First-principles data

| crystal | space group | theory | remark | dissociation barrier of adsorbed H₂S (RPBE) [eV] | H₂S dissociation TS energy (RPBE) [eV] | final-state energy EFS for H₂S dissociation (adjacent fragments, RPBE) [eV] |
|---|---|---|---|---|---|---|
| tetragonal Pt₇InSi₂ (0 0 1) | I4/mmm, no. 139 | RPBE | on the Pt side of (001), next to Pt | 0.09 | -0.368 | -1.26 |